[transition-state theory on optB88-vdW//r2SCAN+rVV10] amorphous Al2O3 with 7.2 OH/nm², tetrakis(dimethylamido)molybdenum adsorbed on a full inhibitor layer of bis(dimethylamino)dimethylsilane (bound by SiMe2(NMe2)2 + H* → SiC4H12N* + C2H7N; 1.8 per nm²), cell footprint 1.11 nm², gas pressure set to 10 Pa (remark: not checked against measurements; one patch of a glass that a learned potential made; the slab has a lower form; with estimated vibrations): log10 of the equilibrium fractional coverage by the intact molecule, ignoring reactions (250 °C) = -7.5
[transition-state theory on rev-vdW-DF2//r2SCAN+rVV10] bare Mo(110) surface, trimethoxy(propyl)silane adsorbed, cell footprint 1.12 nm², gas pressure set to 10 Pa (remark: this method missed its lab check on desorption; the adsorbed molecule has a nearly broken bond): log10 of the equilibrium fractional coverage by the intact molecule, ignoring reactions (250 °C) = -0.8
[transition-state theory on optB88-vdW//r2SCAN+rVV10] bare C54-TiSi2(001), (cyclopentadienyl)tris(dimethylamido)hafnium adsorbed, 1.57 nm² cell, gas at 10 Pa (remark: not checked against measurements; the adsorbed molecule has a nearly broken bond; the slab has a lower form): log10 of the equilibrium fractional coverage by the intact molecule, ignoring reactions (250 °C) = 0.0
[transition-state theory on rev-vdW-DF2//r2SCAN+rVV10] amorphous Si3N4 with 4.3 NH2 and 4.3 NH per nm², MoO2Cl2 adsorbed on a full inhibitor layer of 1,2,4-triazole (bound by triazole + NH2* → C2H2N3* + NH3; 3.4 per nm²), 1.16 nm² cell, gas at 10 Pa (remark: not checked against measurements; one patch of a glass that a learned potential made; the slab has a lower form; with estimated vibrations): log10 of the equilibrium fractional coverage by the intact molecule, ignoring reactions (400 °C) = -5.5
[transition-state theory on ωB97M-V//r2SCAN+rVV10] amorphous HfO2 with 6.7 OH/nm², tetrakis(tert-butoxo)hafnium adsorbed on a full inhibitor layer of (dimethylamino)trimethylsilane (bound by SiMe3(NMe2) + H* → SiC3H9* + C2H7N; 2.5 per nm²), less one molecule per cell,, cell footprint 1.19 nm², gas pressure set to 10 Pa (remark: not checked against measurements; crowded by its periodic images; one patch of a glass that a learned potential made; with estimated vibrations): log10 of the equilibrium fractional coverage by the intact molecule, ignoring reactions (250 °C) = -4.1
[transition-state theory on HSE06-D3(BJ)//r2SCAN+rVV10] amorphous SiO2 with 4.1 OH per nm², HfCl4 adsorbed on a full inhibitor layer of butyl(dimethylamino)dimethylsilane (bound by SiMe2(nBu)(NMe2) + H* → SiC6H15* + C2H7N; 2.1 per nm²), less one molecule per cell,, 1.45 nm² cell, gas at 10 Pa (remark: not checked against measurements; one patch of a glass that a learned potential made; the slab has a lower form; with estimated vibrations): log10 of the equilibrium fractional coverage by the intact molecule, ignoring reactions (250 °C) = -3.4
[transition-state theory on r2SCAN+rVV10] bare Cu(111), HfCl4 adsorbed on a full inhibitor layer of trichloro(propyl)silane (bound by Si(nPr)Cl3 → SiC3H7Cl2* + Cl*; 2.0 per nm²), 1.48 nm² cell, gas at 10 Pa (remark: not checked against measurements; the adsorbed precursor has a lower state, perhaps behind a barrier; with estimated vibrations): log10 of the equilibrium fractional coverage by the intact molecule, ignoring reactions (250 °C) = -9.1
[transition-state theory on rev-vdW-DF2//r2SCAN+rVV10] bare Ru(0001) surface, isopropoxodimethylaluminium adsorbed on a full inhibitor layer of aniline (bound by aniline → C6H6N* + ½ H2; 1.9 per nm²), less one molecule per cell,, cell footprint 1.57 nm², gas pressure set to 10 Pa (remark: not checked against measurements; with estimated vibrations): log10 of the equilibrium fractional coverage by the intact molecule, ignoring reactions (250 °C) = 0.0
[transition-state theory on optB88-vdW//r2SCAN+rVV10] model ruthenium native oxide, disordered RuO2 on Ru(0001), OH density 3.8 per nm², tetrakis(dimethylamido)hafnium adsorbed, cell footprint 1.57 nm², gas pressure set to 10 Pa (remark: not checked against measurements; a structure isn't fully relaxed; includes a change of the surface's moments; includes a rearrangement of the surface; its electronic state is in doubt; one patch of a glass that a learned potential made): log10 of the equilibrium fractional coverage by the intact molecule, ignoring reactions (250 °C) = 0.0
[transition-state theory on HSE06-D3(BJ)//r2SCAN+rVV10] amorphous TiO2 with 4.1 OH/nm², MoO2Cl2 adsorbed on a full inhibitor layer of ethanol (bound by EtOH + OH* → C2H5O* + H2O; 4.1 per nm²), cell footprint 1.46 nm², gas pressure set to 10 Pa (remark: not checked against measurements; one patch of a glass that a learned potential made; with estimated vibrations): log10 of the equilibrium fractional coverage by the intact molecule, ignoring reactions (400 °C) = -5.7
[transition-state theory on rev-vdW-DF2//r2SCAN+rVV10] bare W(110) surface, MoOCl4 adsorbed on a full inhibitor layer of butanal (bound by butanal → C4H7O* + ½ H2; 4.0 per nm²), cell footprint 1.48 nm², gas pressure set to 10 Pa (remark: not checked against measurements; it binds more strongly between the inhibitors; rates may be too high at low temperature; the adsorbed precursor is ionized, so this holds only at about one per cell; with estimated vibrations): log10 of the equilibrium fractional coverage by the intact molecule, ignoring reactions (400 °C) = -5.6
[transition-state theory on r2SCAN+rVV10] amorphous Ta2O5 with 4.7 OH per nm², dicarbonyl(cyclopentadienyl)(ethyl)ruthenium adsorbed, 1.27 nm² cell, gas at 10 Pa (remark: not checked against measurements; one patch of a glass that a learned potential made; the slab has a lower form): log10 of the equilibrium fractional coverage by the intact molecule, ignoring reactions (250 °C) = -4.1
[transition-state theory on r2SCAN+rVV10] clean (100)-oriented TiN surface, tetrakis(dimethylamido)hafnium adsorbed on a full inhibitor layer of acetic acid (bound by AcOH → C2H3O2* + ½ H2; 5.6 per nm²), cell footprint 1.78 nm², gas pressure set to 10 Pa (remark: not checked against measurements; its electronic state is in doubt; with estimated vibrations): log10 of the equilibrium fractional coverage by the intact molecule, ignoring reactions (250 °C) = -10.6
[transition-state theory on r2SCAN+rVV10] OH-terminated a-MoO3 (4.1 OH/nm²) as a model for molybdenum native oxide, MoO2Cl2 adsorbed on a full inhibitor layer of (dimethylamino)trimethylsilane (bound by SiMe3(NMe2) + H* → SiC3H9* + C2H7N; 2.7 per nm²), less one molecule per cell,, cell footprint 1.46 nm², gas pressure set to 10 Pa (remark: not checked against measurements; one patch of a glass that a learned potential made; with estimated vibrations): log10 of the equilibrium fractional coverage by the intact molecule, ignoring reactions (400 °C) = -6.9
[transition-state theory on HSE06-D3(BJ)//r2SCAN+rVV10] a-Si2N2O with mixed termination (1.7 NH2 + 3.4 OH + 3.4 NH per nm²), HfCl4 adsorbed on a full inhibitor layer of (dimethylamino)trimethylsilane (bound by SiMe3(NMe2) + H* → SiC3H9* + C2H7N; 2.5 per nm²), less one molecule per cell,, cell footprint 1.18 nm², gas pressure set to 10 Pa (remark: not checked against measurements; one patch of a glass that a learned potential made; the slab has a lower form; with estimated vibrations): log10 of the equilibrium fractional coverage by the intact molecule, ignoring reactions (250 °C) = -2.8